Simulation summary

the B20 CoSi(001) / about 10 Å of melt-quenched TaN / B20 CoSi(001) junction, the lowest in energy of 3 small samples, listed from the bottom up, close-packed rows parallel | r2SCAN + Landauer transport (remark: this method missed its lab check on sharp joins of pure metals; a learned potential made the glass; sensitive to the cell, as the crystal has few channels) | specific resistance 56.1 fΩ m² | mean electron reflection probability 78.7 % | Landauer conductance per area 0.01403 ×10¹⁵ S/m²
the Si-terminated fluorite CoSi2(111) / CsCl-type RhAl(110) junction, listed from the bottom up, strained by up to 2%, each crystal's close-packed rows turned from the last one's by 9° | r2SCAN + Landauer transport (remark: this method missed its lab check on sharp joins of pure metals; an idealized interface) | specific resistance 3.91 fΩ m² | mean electron reflection probability (incident from the lower CoSi2) 78.4 % | mean electron reflection probability (incident from the upper RhAl) 58.5 % | Landauer conductance per area 0.1752 ×10¹⁵ S/m²